Calculated properties

Calculations on NaLi2Bi3S6 [C2/m] (ε_biax = +3% in the (010) plane) with PBE (remark: without LO-TO splitting) yield a top zone-centre optical mode of 247 cm-1.